DFT results

Q: What does MACE-MPA-0 (machine-learned potential) give for a neutral Zn vacancy (site 2 of 5) in Cd2Zn5O7 (space group R3m) (42-atom cell, from the pure elements)?
A: The formation enthalpy is 5.15 eV.

Task: estimate the MACE-MPA-0 (machine-learned potential) result for neutral interstitial mercury (Hg_{i}) in Hg (space group P6/mmm) (27-atom cell, chemical potentials of the pure elements).
Answer: formation enthalpy 0.24 eV

Q: What does MACE-MPA-0 (machine-learned potential) give for neutral interstitial indium (In_{i}) in In2GaSbAs2 (space group P3m1) (24-atom cell, chemical potentials of the pure elements)?
A: The formation enthalpy is 1.68 eV.

Q: What does rev-vdW-DF2 give for a neutral Mo vacancy in MoSeTe (space group P63mc) (24-atom cell, from the pure elements)?
A: The formation enthalpy is 3.68 eV.